Relaxed structures from a DFT study of the reaction O-H* + YCp3 → O-Y(C5H5)2* + CpH (first ligand exchange) on hydroxylated α-Al2O3(0001), with 15.3 bridging OH per nm²

They can include metastable forms, forms that only their symmetry keeps from distorting, and reference structures, such as a clean host or a free molecule. Many lattices were held, and may come from another functional. Learned potentials proposed many of the starting structures, and made any amorphous part.

A slab (49 Al, 15 C, 36 H, 84 O and 1 Y atoms), relaxed in r2SCAN+rVV10 with the first 35 atoms held:
185
Lattice="12.5758 0 0 -6.2879 10.891 0 0 0 25" pbc="T T F"
Al 0.001 0 6
Al 8.085 1.556 6
Al 3.594 3.112 6
Al -0.897 4.668 6
Al 7.187 6.224 6
Al 2.696 7.78 6
Al -1.796 9.335 6
O 11.002 0.59 6.137
O 1.299 1.069 6.137
O 3.871 1.453 6.137
O 6.511 2.146 6.137
O 9.383 2.625 6.137
O -0.621 3.009 6.137
O 2.019 3.702 6.137
O 4.892 4.181 6.137
O 7.464 4.565 6.137
O -2.472 5.258 6.137
O 0.401 5.737 6.137
O 2.972 6.121 6.137
O 5.612 6.814 6.137
O -4.091 7.293 6.137
O -1.519 7.677 6.137
O 1.121 8.369 6.137
O 3.994 8.848 6.137
O 6.565 9.233 6.137
O -3.37 9.925 6.137
O -0.498 10.404 6.137
O 2.074 10.788 6.137
Al 5.39 1.038 7.002
Al 0.899 2.594 7.002
Al 8.984 4.149 7.002
Al 4.492 5.705 7.002
Al 0.001 7.261 7.002
Al -4.49 8.817 7.002
Al 3.594 10.373 7.002
Al 2.696 0.516 7.278
Al 10.779 2.075 7.279
Al 6.291 3.631 7.279
Al 1.796 5.189 7.28
Al -2.694 6.743 7.279
Al 5.391 8.298 7.277
Al 0.897 9.856 7.278
O 4.276 0.072 8.278
O 6.786 0.563 8.277
O 9.596 0.933 8.276
O -0.215 1.627 8.278
O 2.296 2.122 8.285
O 5.108 2.493 8.281
O 7.873 3.177 8.28
O 10.388 3.668 8.283
O 0.618 4.045 8.287
O 3.376 4.733 8.286
O 5.888 5.22 8.276
O 8.705 5.594 8.277
O -1.11 6.287 8.279
O 1.398 6.781 8.281
O 4.204 7.15 8.278
O 6.972 7.841 8.273
O -3.094 8.339 8.268
O -0.283 8.713 8.274
O 2.475 9.404 8.274
O 4.99 9.893 8.265
O -4.776 10.268 8.269
Al 3.601 3.112 9.148
Al 7.192 6.217 9.148
Al 2.691 7.786 9.149
Al 6.286 10.888 9.135
Al 8.085 1.555 9.156
Al -0.898 4.671 9.156
Al -1.797 9.334 9.152
Al 5.391 1.036 9.612
Al 0.902 2.594 9.602
Al 8.989 4.149 9.613
Al 4.491 5.709 9.603
Al -0.01 7.273 9.612
Al -4.486 8.806 9.602
Al 3.58 10.373 9.601
O 11.182 0.465 10.446
O 5.807 6.687 10.445
O 8.303 7.172 10.449
O -1.532 7.897 10.439
O 3.804 8.74 10.435
O 6.558 9.442 10.439
O -3.185 9.818 10.438
O 8.356 0.127 10.461
O 1.107 0.956 10.451
O 3.861 1.693 10.461
O 6.694 2.039 10.468
O 9.205 2.519 10.469
O -0.598 3.228 10.487
O 2.195 3.615 10.499
O 4.695 4.087 10.486
O 7.468 4.78 10.463
O -2.273 5.137 10.473
O 0.212 5.635 10.479
O 2.967 6.34 10.472
O 1.307 8.26 10.465
O -0.688 10.3 10.461
Al 2.692 0.506 11.36
Al 10.784 2.057 11.383
Al 6.299 3.627 11.394
Al 1.792 5.234 11.376
Al -2.683 6.744 11.401
Al 5.393 8.272 11.355
Al 0.893 9.866 11.411
Al 8.071 1.576 11.73
Al 3.586 3.143 11.712
Al -0.901 4.67 11.732
Al 7.182 6.235 11.714
Al 2.679 7.815 11.718
Al -1.815 9.345 11.722
Al 6.246 10.843 11.692
H 0.434 1.918 12.5
O 4.229 7.307 12.483
O -2.964 8.224 12.548
O -0.265 8.903 12.536
O -4.771 10.452 12.535
O 4.037 0.002 12.599
O 6.929 0.463 12.597
H 4.803 0.6 12.647
O 9.617 1.097 12.564
O -0.424 1.481 12.584
O 2.374 2.057 12.559
O 5.099 2.663 12.576
O 7.666 3.099 12.628
O -1.993 3.528 12.628
O 6.049 5.105 12.609
O 8.709 5.771 12.587
O -1.261 6.214 12.574
O 6.765 7.757 12.598
H 7.535 8.352 12.619
O 2.286 9.335 12.609
O 5.124 9.74 12.586
H 3.037 9.956 12.634
H 8.408 3.729 12.667
O 0.671 4.345 12.704
O 3.169 4.665 12.717
H 3.934 5.278 12.7
O 1.576 6.672 12.672
H 0.653 7.005 12.673
H 1.009 3.439 12.767
H 2.652 1.792 13.441
H 6.465 4.816 13.428
H 4.392 7.57 13.389
H 5.48 9.467 13.438
H 7.22 0.159 13.461
H 9.773 1.33 13.48
H 5.275 2.886 13.491
H -1.617 3.268 13.474
H 8.849 6.087 13.489
H -1.456 6.197 13.529
H -2.713 8.056 13.476
H -0.22 8.851 13.501
H -4.56 10.533 13.466
H 0.599 1.983 14.334
H 4.962 6.241 14.442
H 3.034 8.224 14.578
Y 1.872 5.196 14.848
C 0.953 2.569 15.162
C 4.226 6.41 15.215
H -2.212 9.481 15.188
C 3.254 7.444 15.296
H 3.123 2.008 15.373
H -3.762 7.285 15.375
C -2.677 7.304 15.422
C -1.864 8.468 15.363
C -0.538 8.085 15.576
C 2.263 2.58 15.71
C -1.844 6.203 15.669
H 0.308 8.759 15.653
H -0.922 3.544 15.832
C -0.502 6.672 15.754
H -2.185 5.196 15.873
C 0.136 3.368 15.972
C 4.119 5.619 16.377
H 0.245 6.167 16.365
C 2.562 7.274 16.515
H 4.741 4.766 16.612
C 2.219 3.334 16.899
H 1.77 7.906 16.891
C 0.921 3.851 17.049
C 3.097 6.159 17.181
H 3.045 3.489 17.575
H 0.569 4.467 17.865
H 2.769 5.784 18.14

A slab (49 Al, 15 C, 36 H, 84 O and 1 Y atoms), relaxed in r2SCAN+rVV10 with the first 35 atoms held:
185
Lattice="12.5758 0 0 -6.2879 10.891 0 0 0 25" pbc="T T F"
Al 0.001 0 6
Al 8.085 1.556 6
Al 3.594 3.112 6
Al -0.897 4.668 6
Al 7.187 6.224 6
Al 2.696 7.78 6
Al -1.796 9.335 6
O 11.002 0.59 6.137
O 1.299 1.069 6.137
O 3.871 1.453 6.137
O 6.511 2.146 6.137
O 9.383 2.625 6.137
O -0.621 3.009 6.137
O 2.019 3.702 6.137
O 4.892 4.181 6.137
O 7.464 4.565 6.137
O -2.472 5.258 6.137
O 0.401 5.737 6.137
O 2.972 6.121 6.137
O 5.612 6.814 6.137
O -4.091 7.293 6.137
O -1.519 7.677 6.137
O 1.121 8.369 6.137
O 3.994 8.848 6.137
O 6.565 9.233 6.137
O -3.37 9.925 6.137
O -0.498 10.404 6.137
O 2.074 10.788 6.137
Al 5.39 1.038 7.002
Al 0.899 2.594 7.002
Al 8.984 4.149 7.002
Al 4.492 5.705 7.002
Al 0.001 7.261 7.002
Al -4.49 8.817 7.002
Al 3.594 10.373 7.002
Al 2.696 0.517 7.279
Al 10.78 2.075 7.277
Al 6.29 3.631 7.279
Al 1.797 5.189 7.281
Al -2.694 6.743 7.278
Al 5.391 8.298 7.278
Al 0.898 9.855 7.279
O 4.275 0.073 8.28
O 6.786 0.562 8.276
O 9.598 0.931 8.275
O -0.214 1.624 8.276
O 2.297 2.121 8.285
O 5.105 2.492 8.284
O 7.872 3.176 8.279
O 10.387 3.667 8.277
O 0.618 4.044 8.281
O 3.376 4.735 8.286
O 5.888 5.22 8.274
O 8.704 5.595 8.274
O -1.113 6.292 8.279
O 1.398 6.784 8.279
O 4.205 7.151 8.28
O 6.974 7.841 8.275
O -3.092 8.338 8.273
O -0.284 8.713 8.278
O 2.475 9.403 8.276
O 4.992 9.892 8.268
O -4.774 10.267 8.271
Al -0.896 4.672 9.148
Al 7.191 6.214 9.145
Al -6.286 10.889 9.137
Al 8.086 1.554 9.151
Al 3.596 3.115 9.155
Al 2.691 7.783 9.154
Al -1.796 9.338 9.152
Al 5.386 1.042 9.611
Al 0.905 2.595 9.604
Al 8.989 4.146 9.608
Al 4.486 5.71 9.606
Al -0.009 7.268 9.614
Al -4.484 8.805 9.604
Al 3.585 10.371 9.599
O 11.186 0.463 10.448
O 5.809 6.687 10.443
O 3.804 8.741 10.44
O 6.563 9.441 10.443
O -3.184 9.819 10.448
O 8.359 0.127 10.455
O 1.109 0.956 10.454
O 3.86 1.692 10.471
O 6.695 2.038 10.466
O 9.206 2.515 10.464
O -0.606 3.219 10.472
O 2.198 3.613 10.494
O 4.697 4.087 10.483
O 7.469 4.779 10.457
O -2.274 5.134 10.459
O 0.218 5.633 10.462
O 2.962 6.344 10.474
O 8.309 7.171 10.455
O -1.526 7.906 10.463
O 1.302 8.262 10.472
O -0.686 10.305 10.462
Al 2.689 0.51 11.37
Al 10.788 2.052 11.384
Al 6.296 3.625 11.389
Al 1.789 5.237 11.405
Al -2.68 6.73 11.401
Al 5.392 8.272 11.358
Al 0.904 9.87 11.392
Al 8.074 1.578 11.722
Al 3.577 3.153 11.721
Al -0.892 4.647 11.709
Al 7.177 6.235 11.708
Al 2.685 7.817 11.73
Al -1.809 9.356 11.721
Al 6.248 10.846 11.695
O -1.273 6.185 12.528
O 4.236 7.298 12.482
O -4.772 10.445 12.548
O 4.042 0.001 12.61
O 6.939 0.461 12.6
O 9.616 1.092 12.561
O -0.421 1.478 12.597
H 0.439 1.919 12.554
O 2.365 2.059 12.578
O 5.096 2.662 12.577
O 7.668 3.096 12.622
O -2.006 3.524 12.609
O 6.063 5.097 12.606
O 8.706 5.767 12.581
O 6.765 7.756 12.596
O -2.968 8.233 12.561
H 7.517 8.373 12.608
O -0.256 8.912 12.569
O 2.288 9.342 12.611
O 5.126 9.739 12.586
H 3.038 9.963 12.635
H 4.794 0.618 12.656
H 8.417 3.718 12.65
O 0.657 4.361 12.663
O 3.161 4.669 12.707
H 3.918 5.289 12.692
O 1.591 6.696 12.699
H 0.678 7.048 12.699
H 1.03 3.483 12.811
H 6.497 4.794 13.411
H 4.406 7.514 13.398
H 5.479 9.462 13.438
H 7.29 0.191 13.453
H 9.783 1.324 13.476
H 2.652 1.813 13.463
H 5.263 2.903 13.49
H -1.661 3.288 13.476
H 8.828 6.009 13.503
H -1.345 6.218 13.498
H -2.859 8.13 13.51
H -0.134 9.173 13.485
H -4.607 10.617 13.477
H -1.325 7.752 14.222
H 5.08 6.064 14.347
H 0.202 2.493 14.387
H 3.524 8.291 14.788
Y 1.923 5.383 15.1
C 0.664 2.95 15.246
C 4.46 6.274 15.205
C -1.141 7.308 15.184
H 2.715 2.014 15.312
C 3.677 7.435 15.437
H 0.952 7.986 15.446
C 1.976 2.695 15.722
C 0.143 7.357 15.811
H -3.15 6.73 15.948
H -0.968 4.237 16.077
C -2.084 6.866 16.116
C 0.03 3.818 16.153
C 4.323 5.428 16.324
H 4.818 4.475 16.459
C 3.083 7.301 16.709
C 2.118 3.354 16.961
C 0.933 4.058 17.22
C -0.071 6.992 17.174
H 2.439 8.029 17.179
C 3.475 6.068 17.255
C -1.413 6.654 17.342
H 2.993 3.322 17.593
H 0.678 6.969 17.953
H 0.727 4.663 18.089
H 3.176 5.683 18.219
H -1.863 6.282 18.254

A slab (49 Al, 15 C, 36 H, 84 O and 1 Y atoms), relaxed in r2SCAN+rVV10 with the first 35 atoms held:
185
Lattice="12.5758 0 0 -6.2879 10.891 0 0 0 25" pbc="T T F"
Al 0.001 0 6
Al 8.085 1.556 6
Al 3.594 3.112 6
Al -0.897 4.668 6
Al 7.187 6.224 6
Al 2.696 7.78 6
Al -1.796 9.335 6
O 11.002 0.59 6.137
O 1.299 1.069 6.137
O 3.871 1.453 6.137
O 6.511 2.146 6.137
O 9.383 2.625 6.137
O -0.621 3.009 6.137
O 2.019 3.702 6.137
O 4.892 4.181 6.137
O 7.464 4.565 6.137
O -2.472 5.258 6.137
O 0.401 5.737 6.137
O 2.972 6.121 6.137
O 5.612 6.814 6.137
O -4.091 7.293 6.137
O -1.519 7.677 6.137
O 1.121 8.369 6.137
O 3.994 8.848 6.137
O 6.565 9.233 6.137
O -3.37 9.925 6.137
O -0.498 10.404 6.137
O 2.074 10.788 6.137
Al 5.39 1.038 7.002
Al 0.899 2.594 7.002
Al 8.984 4.149 7.002
Al 4.492 5.705 7.002
Al 0.001 7.261 7.002
Al -4.49 8.817 7.002
Al 3.594 10.373 7.002
Al 2.696 0.517 7.278
Al 10.78 2.074 7.277
Al 6.29 3.631 7.278
Al 1.797 5.189 7.28
Al -2.694 6.743 7.278
Al 5.391 8.297 7.277
Al 0.898 9.855 7.278
O 4.275 0.073 8.281
O 6.786 0.562 8.277
O 9.598 0.931 8.275
O -0.214 1.624 8.276
O 2.297 2.121 8.285
O 5.106 2.492 8.284
O 7.872 3.176 8.279
O 10.387 3.667 8.278
O 0.617 4.043 8.282
O 3.376 4.734 8.286
O 5.888 5.22 8.274
O 8.704 5.595 8.274
O -1.112 6.292 8.28
O 1.398 6.784 8.279
O 4.205 7.151 8.28
O 6.974 7.841 8.275
O -3.092 8.338 8.274
O -0.284 8.713 8.279
O 2.475 9.403 8.277
O 4.992 9.892 8.268
O -4.774 10.266 8.272
Al -0.896 4.672 9.148
Al 7.191 6.214 9.145
Al -6.287 10.888 9.136
Al 8.086 1.554 9.15
Al 3.596 3.115 9.154
Al 2.691 7.782 9.154
Al -1.796 9.337 9.153
Al 5.386 1.041 9.61
Al 0.904 2.594 9.604
Al 8.99 4.146 9.608
Al 4.486 5.709 9.606
Al -0.008 7.268 9.614
Al -4.484 8.805 9.604
Al 3.585 10.37 9.599
O 11.185 0.462 10.449
O 5.809 6.686 10.443
O 3.804 8.74 10.44
O 6.563 9.44 10.444
O -3.184 9.819 10.448
O 8.36 0.128 10.456
O 1.108 0.955 10.454
O 3.859 1.691 10.471
O 6.694 2.037 10.467
O 9.205 2.516 10.465
O -0.606 3.218 10.472
O 2.197 3.613 10.493
O 4.696 4.086 10.482
O 7.469 4.779 10.457
O -2.274 5.134 10.459
O 0.218 5.633 10.463
O 2.963 6.344 10.474
O 8.309 7.171 10.455
O -1.526 7.906 10.463
O 1.302 8.262 10.473
O -0.685 10.306 10.463
Al 2.689 0.509 11.37
Al 10.787 2.051 11.384
Al 6.296 3.624 11.388
Al 1.789 5.237 11.404
Al -2.68 6.73 11.401
Al 5.391 8.271 11.358
Al 0.904 9.87 11.391
Al 8.074 1.578 11.721
Al 3.577 3.152 11.719
Al -0.892 4.647 11.71
Al 7.178 6.234 11.707
Al 2.685 7.816 11.73
Al -1.809 9.356 11.721
Al 6.248 10.844 11.694
O -1.273 6.184 12.529
O 4.236 7.297 12.483
O -4.772 10.444 12.548
O 4.042 0.001 12.61
O 6.939 0.461 12.6
O 9.616 1.094 12.564
O -0.421 1.476 12.594
H 0.441 1.915 12.55
O 2.363 2.059 12.576
O 5.094 2.662 12.578
O 7.668 3.096 12.623
O -2.004 3.524 12.611
H 8.416 3.719 12.65
O 6.064 5.096 12.604
O 8.706 5.766 12.581
O 6.765 7.755 12.596
O -2.967 8.232 12.562
H 7.518 8.371 12.609
O -0.255 8.912 12.569
O 2.287 9.341 12.613
O 5.126 9.737 12.587
H 3.039 9.96 12.638
H 4.793 0.619 12.655
O 0.658 4.359 12.664
O 3.16 4.669 12.703
H 3.915 5.29 12.689
O 1.59 6.694 12.697
H 0.678 7.046 12.698
H 1.029 3.478 12.805
H 6.498 4.79 13.408
H 4.407 7.513 13.399
H 5.48 9.461 13.437
H 7.296 0.191 13.452
H 9.778 1.341 13.476
H 2.647 1.816 13.463
H 5.259 2.905 13.491
H -1.658 3.289 13.477
H 8.826 6.008 13.503
H -1.342 6.222 13.498
H -2.854 8.128 13.51
H -0.132 9.18 13.483
H -4.606 10.614 13.476
H -1.302 7.756 14.216
H 5.069 6.036 14.327
H 0.183 2.479 14.38
H 3.522 8.261 14.802
Y 1.92 5.359 15.091
C 0.646 2.933 15.239
C 4.457 6.238 15.192
C -1.126 7.311 15.178
H 2.686 1.976 15.313
C 3.679 7.398 15.441
H 0.972 7.968 15.449
C 1.954 2.667 15.719
C 0.154 7.348 15.812
H -3.143 6.747 15.931
C 0.017 3.809 16.144
H -0.976 4.237 16.063
C -2.077 6.874 16.105
C 4.324 5.38 16.301
H 4.814 4.422 16.422
C 3.093 7.252 16.716
C 2.099 3.327 16.957
C 0.92 4.042 17.212
C 3.485 6.013 17.246
C -0.069 6.983 17.173
H 2.453 7.976 17.198
C -1.415 6.657 17.334
H 2.971 3.286 17.593
H 0.676 6.954 17.956
H 0.718 4.651 18.079
H 3.192 5.619 18.208
H -1.872 6.289 18.244

A slab (49 Al, 15 C, 36 H, 84 O and 1 Y atoms), relaxed in r2SCAN+rVV10 with the first 35 atoms held:
185
Lattice="12.5758 0 0 -6.2879 10.891 0 0 0 25" pbc="T T F"
Al 0.001 0 6
Al 8.085 1.556 6
Al 3.594 3.112 6
Al -0.897 4.668 6
Al 7.187 6.224 6
Al 2.696 7.78 6
Al -1.796 9.335 6
O 11.002 0.59 6.137
O 1.299 1.069 6.137
O 3.871 1.453 6.137
O 6.511 2.146 6.137
O 9.383 2.625 6.137
O -0.621 3.009 6.137
O 2.019 3.702 6.137
O 4.892 4.181 6.137
O 7.464 4.565 6.137
O -2.472 5.258 6.137
O 0.401 5.737 6.137
O 2.972 6.121 6.137
O 5.612 6.814 6.137
O -4.091 7.293 6.137
O -1.519 7.677 6.137
O 1.121 8.369 6.137
O 3.994 8.848 6.137
O 6.565 9.233 6.137
O -3.37 9.925 6.137
O -0.498 10.404 6.137
O 2.074 10.788 6.137
Al 5.39 1.038 7.002
Al 0.899 2.594 7.002
Al 8.984 4.149 7.002
Al 4.492 5.705 7.002
Al 0.001 7.261 7.002
Al -4.49 8.817 7.002
Al 3.594 10.373 7.002
Al 2.696 0.518 7.278
Al 10.781 2.074 7.278
Al 6.289 3.631 7.278
Al 1.797 5.189 7.28
Al -2.694 6.743 7.278
Al 5.389 8.298 7.279
Al 0.899 9.854 7.279
O 4.274 0.069 8.282
O 6.786 0.56 8.277
O 9.6 0.933 8.276
O -0.213 1.621 8.277
O 2.296 2.116 8.279
O 5.104 2.487 8.278
O 7.87 3.178 8.281
O 10.383 3.67 8.277
O 0.615 4.044 8.277
O 3.377 4.735 8.277
O 5.891 5.225 8.273
O 8.702 5.598 8.278
O -1.116 6.292 8.28
O 1.395 6.783 8.278
O 4.209 7.155 8.275
O 6.974 7.845 8.279
O -3.092 8.338 8.278
O -0.286 8.713 8.276
O 2.481 9.403 8.277
O 4.993 9.893 8.273
O -4.773 10.267 8.279
Al 8.087 1.554 9.149
Al 3.591 3.117 9.147
Al -0.896 4.671 9.146
Al 7.188 6.219 9.144
Al -6.287 10.889 9.145
Al 2.695 7.779 9.157
Al -1.794 9.335 9.151
Al 5.385 1.043 9.608
Al 0.905 2.596 9.604
Al 8.985 4.148 9.607
Al 4.484 5.709 9.605
Al 0.001 7.265 9.613
Al -4.49 8.811 9.607
Al 3.589 10.368 9.603
O 4.715 4.072 10.449
O 8.363 0.131 10.455
O 11.186 0.467 10.458
O 1.107 0.96 10.468
O 3.859 1.681 10.469
O 6.696 2.036 10.465
O 9.201 2.521 10.465
O -0.62 3.212 10.457
O 2.198 3.599 10.472
O 7.471 4.787 10.465
O -2.286 5.132 10.473
O 0.204 5.631 10.468
O 2.971 6.353 10.456
O 5.805 6.696 10.452
O 8.31 7.183 10.466
O -1.517 7.899 10.473
O 1.303 8.281 10.452
O 3.809 8.743 10.457
O 6.562 9.446 10.458
O -3.185 9.81 10.464
O -0.687 10.305 10.463
Al 2.689 0.513 11.376
Al 10.781 2.057 11.375
Al 6.293 3.628 11.387
Al 1.801 5.237 11.44
Al -2.684 6.732 11.39
Al 5.386 8.277 11.388
Al 0.907 9.868 11.38
Al 8.068 1.584 11.718
Al 3.584 3.15 11.697
Al -0.875 4.638 11.701
Al 7.166 6.237 11.704
Al 2.681 7.812 11.732
Al -1.809 9.358 11.718
Al 6.252 10.862 11.71
O 4.224 7.313 12.538
O 4.05 0.004 12.615
O 6.946 0.457 12.608
H 4.797 0.628 12.648
O 9.61 1.102 12.562
O -0.431 1.489 12.631
H 0.414 1.958 12.611
O 2.389 2.059 12.609
O 5.104 2.65 12.562
O 7.66 3.099 12.627
O -1.997 3.529 12.631
O 0.645 4.317 12.635
O 3.198 4.666 12.588
O 6.037 5.109 12.594
H 3.935 5.301 12.59
O 8.69 5.793 12.62
O -1.29 6.177 12.581
O 1.57 6.705 12.603
H 0.655 7.024 12.637
O 6.77 7.756 12.614
O -2.923 8.221 12.62
H 7.516 8.381 12.631
O -0.264 8.916 12.586
O 2.281 9.345 12.615
O 5.127 9.753 12.597
H 3.04 9.955 12.635
O -4.767 10.446 12.557
H 8.402 3.726 12.679
H 1.106 3.493 12.826
H 7.363 0.168 13.425
H -1.544 3.202 13.415
H 6.408 4.853 13.442
H 9.771 1.365 13.469
H 2.734 1.777 13.464
H 5.277 2.912 13.467
H -1.636 5.964 13.451
H 8.68 6.233 13.475
H 4.373 7.473 13.472
H -2.545 8.04 13.486
H -0.149 9.282 13.465
H 5.456 9.476 13.456
H -4.593 10.624 13.482
H -0.32 7.261 14.448
H 3.923 5.714 14.551
H 0.646 2.724 14.717
H 2.576 8.007 14.972
H -1.554 4.994 15.283
H 3.234 2.961 15.461
C 3.737 6.174 15.511
C -0.511 6.977 15.474
C 1.013 2.885 15.721
C 3.01 7.376 15.74
C -1.153 5.783 15.911
C 2.373 2.988 16.118
Y 1.41 5.438 16.524
C -0.129 7.703 16.615
H 0.389 8.651 16.611
C 4.11 5.644 16.76
H -0.867 2.947 16.897
C 0.213 2.988 16.873
H 4.669 4.733 16.917
C 2.931 7.565 17.135
C -1.144 5.78 17.321
C 2.4 3.164 17.517
H 2.454 8.39 17.645
C 3.584 6.48 17.769
C -0.486 6.955 17.758
C 1.062 3.191 17.982
H -1.56 5.016 17.961
H 3.281 3.263 18.134
H 3.709 6.349 18.836
H -0.335 7.251 18.788
H 0.751 3.295 19.014

A slab (49 Al, 15 C, 36 H, 84 O and 1 Y atoms), relaxed in r2SCAN+rVV10 with the first 35 atoms held:
185
Lattice="12.5758 0 0 -6.2879 10.891 0 0 0 25" pbc="T T F"
Al 0.001 0 6
Al 8.085 1.556 6
Al 3.594 3.112 6
Al -0.897 4.668 6
Al 7.187 6.224 6
Al 2.696 7.78 6
Al -1.796 9.335 6
O 11.002 0.59 6.137
O 1.299 1.069 6.137
O 3.871 1.453 6.137
O 6.511 2.146 6.137
O 9.383 2.625 6.137
O -0.621 3.009 6.137
O 2.019 3.702 6.137
O 4.892 4.181 6.137
O 7.464 4.565 6.137
O -2.472 5.258 6.137
O 0.401 5.737 6.137
O 2.972 6.121 6.137
O 5.612 6.814 6.137
O -4.091 7.293 6.137
O -1.519 7.677 6.137
O 1.121 8.369 6.137
O 3.994 8.848 6.137
O 6.565 9.233 6.137
O -3.37 9.925 6.137
O -0.498 10.404 6.137
O 2.074 10.788 6.137
Al 5.39 1.038 7.002
Al 0.899 2.594 7.002
Al 8.984 4.149 7.002
Al 4.492 5.705 7.002
Al 0.001 7.261 7.002
Al -4.49 8.817 7.002
Al 3.594 10.373 7.002
Al 2.696 0.518 7.278
Al 10.78 2.074 7.278
Al 6.289 3.631 7.278
Al 1.797 5.189 7.28
Al -2.694 6.743 7.278
Al 5.389 8.298 7.279
Al 0.899 9.854 7.279
O 4.274 0.069 8.281
O 6.786 0.56 8.276
O 9.6 0.933 8.276
O -0.213 1.621 8.277
O 2.296 2.115 8.279
O 5.104 2.487 8.278
O 7.87 3.178 8.28
O 10.383 3.67 8.276
O 0.615 4.043 8.277
O 3.377 4.735 8.276
O 5.891 5.224 8.272
O 8.702 5.598 8.278
O -1.116 6.292 8.28
O 1.395 6.783 8.277
O 4.209 7.155 8.275
O 6.974 7.844 8.278
O -3.092 8.338 8.278
O -0.287 8.712 8.276
O 2.481 9.403 8.276
O 4.993 9.893 8.273
O -4.773 10.266 8.279
Al 8.087 1.553 9.149
Al 3.591 3.117 9.146
Al -0.896 4.671 9.145
Al 7.188 6.218 9.144
Al -6.287 10.888 9.145
Al 2.695 7.778 9.156
Al -1.795 9.335 9.15
Al 5.386 1.042 9.608
Al 0.905 2.595 9.604
Al 8.985 4.148 9.607
Al 4.485 5.708 9.605
Al 0.001 7.264 9.612
Al -4.491 8.811 9.607
Al 3.589 10.367 9.603
O 4.715 4.072 10.448
O 1.303 8.28 10.45
O 8.363 0.13 10.454
O 11.186 0.467 10.459
O 1.107 0.959 10.468
O 3.859 1.681 10.469
O 6.696 2.036 10.465
O 9.201 2.52 10.464
O -0.62 3.211 10.456
O 2.198 3.598 10.471
O 7.471 4.787 10.465
O -2.286 5.131 10.472
O 0.204 5.63 10.466
O 2.971 6.352 10.454
O 5.805 6.695 10.451
O 8.31 7.182 10.466
O -1.517 7.898 10.473
O 3.809 8.742 10.456
O 6.561 9.445 10.457
O -3.184 9.809 10.463
O -0.687 10.305 10.462
Al 2.689 0.512 11.375
Al 10.782 2.056 11.376
Al 6.293 3.628 11.387
Al 1.801 5.237 11.438
Al -2.683 6.731 11.39
Al 5.386 8.276 11.387
Al 0.907 9.867 11.378
Al 8.069 1.584 11.718
Al 3.584 3.15 11.697
Al -0.874 4.636 11.699
Al 7.167 6.235 11.704
Al 2.681 7.811 11.73
Al -1.809 9.357 11.717
Al 6.252 10.861 11.71
O 4.223 7.311 12.536
O 4.05 0.002 12.614
O 6.945 0.456 12.606
H 4.799 0.625 12.646
O 9.61 1.101 12.561
O -0.433 1.484 12.635
H 0.412 1.952 12.63
O 2.388 2.058 12.61
O 5.103 2.648 12.562
O 7.66 3.098 12.627
O -1.997 3.529 12.629
O 0.647 4.31 12.628
O 3.198 4.666 12.588
O 6.036 5.109 12.593
H 3.935 5.301 12.59
O 8.691 5.793 12.621
O -1.288 6.174 12.581
O 1.569 6.704 12.6
H 0.654 7.023 12.632
O 6.77 7.755 12.613
O -2.921 8.22 12.621
H 7.516 8.38 12.629
O -0.264 8.916 12.584
O 2.281 9.344 12.612
O 5.126 9.751 12.595
H 3.04 9.953 12.634
O -4.766 10.442 12.553
H 8.402 3.725 12.681
H 1.109 3.483 12.807
H 7.359 0.168 13.425
H -1.549 3.204 13.417
H 6.403 4.854 13.444
H -1.639 5.955 13.448
H 9.774 1.359 13.469
H 2.736 1.777 13.464
H 5.276 2.909 13.467
H 8.679 6.237 13.474
H 4.374 7.466 13.472
H -2.542 8.039 13.487
H -0.149 9.282 13.463
H 5.449 9.475 13.456
H -4.585 10.605 13.479
H -0.343 7.301 14.411
H 3.849 5.714 14.557
H 0.605 2.845 14.763
H 2.562 8.047 14.928
H -1.618 5.095 15.338
C -0.537 7.063 15.447
C 3.691 6.206 15.507
H 3.174 3.041 15.559
C 2.992 7.43 15.71
C 0.95 2.998 15.776
C -1.199 5.9 15.932
C 2.302 3.084 16.2
H 0.401 8.763 16.515
Y 1.365 5.544 16.561
C -0.137 7.827 16.558
C 4.068 5.704 16.767
H -0.953 3.098 16.915
C 0.128 3.12 16.912
H 4.608 4.786 16.944
C 2.93 7.658 17.1
C -1.184 5.951 17.34
C 2.304 3.271 17.598
H 2.473 8.506 17.591
C -0.505 7.131 17.73
C 3.569 6.578 17.757
C 0.957 3.319 18.036
H -1.608 5.217 18.011
H 3.175 3.365 18.231
H -0.342 7.463 18.748
H 3.701 6.475 18.827
H 0.627 3.436 19.061
